[PBEsol (partly with r2SCAN force constants) + T-matrix and Boltzmann transport] cubic BAs (space group F-43m), interstitial Si, charge +2, no free-carrier scattering, 1e20 defects/cm³ (remark: the same calculation in r2SCAN missed its lab check on dopants that give free carriers; from a small supercell, whose images affect the defect strongly): κL (300 K, massless defect, IFC perturbation only) = 140 W m⁻¹ K⁻¹
[PBEsol] molybdenum disilicide (MoSi₂) (space group I4/mmm), random substitution of molybdenum by silicon, concentration 10% on the molybdenum sublattice, 3.2 per 100 sites overall: shortest Mo–Mo distance = 3.10 Å, d_min(Mo–Si) = 2.49 Å, shortest Si–Si distance = 2.36 Å